DFT results

Compound  Case  Theory  Shortest Cu-O distance (center to ligand) [Å]  Longest Cu-O distance (center to ligand) [Å]  Smallest O-Cu-O angle [degrees]  Largest O-Cu-O angle [degrees]
gaseous Cu(acac)(thf)⁺  doublet, cation of: (acetylacetonato)(tetrahydrofuran)copper  ωB97X-D3(BJ)  1.808  1.907  100  157